{"compound": "Sn4Rh3", "space_group": "No. 12", "system": "(100) face, film thickness 6.3 Å", "method": "hybrid DFT (HSE06)", "computed energy band gap [eV]": 0.0}
{"compound": "Al8Ni2PtIrRu4", "space_group": "No. 42", "method": "DFT (r2SCAN)", "mean density of states in a window of roughly ±0.4 eV centred on EF [states/eV per atom]": 0.254, "ΔH_mix relative to Ru2PtNiAl4 (Pmm2) and Ru2IrNiAl4 (Pmm2) [meV/atom]": 1.609}
{"compound": "Y2K2Si2SeS7", "space_group": "No. 1", "method": "DFT-PBEsol", "computed energy band gap [eV]": 2.5}
{"compound": "PtNaKTe2", "space_group": "No. 36", "system": "Br_Te (7-fold site), site fraction 1/12", "method": "hybrid DFT (HSE06)", "remark": "doubtful: a hybrid seldom loses a moment, so this one has probably kept a false state from its start", "computed largest energy gap near the Fermi level [eV]": 1.169, "computed E_gap (HOMO-LUMO) [eV]": 0.000, "total magnetization of the cell [μ_B]": 0.000, "largest on-site spin moment [μ_B]": 0.000}